Computed values

[r2SCAN meta-GGA] yttrium scandium indium nitride YScIn2N4 (No. 166) (remark: without LO-TO splitting): highest zone-center phonon = 596 cm-1
[DFT-LDA] 1T-silicon ditelluride (remark: without LO-TO splitting): highest zone-center phonon = 304 cm-1